r2SCAN run on In2Nb5N6 (space group P-6m2) finished: bulk modulus B0 = 164 GPa
r2SCAN+rVV10 run on gamma′-V2O5 finished: bulk modulus B0 = 37 GPa; vs expt.: V2O5 (Pmmn): bulk modulus 50 GPa
r2SCAN run on MgGa4SnTe4I4 (space group P3m1) finished: bulk modulus B0 = 15 GPa
r2SCAN run on Zn2TeS (space group I-42d) finished: bulk modulus B0 = 62 GPa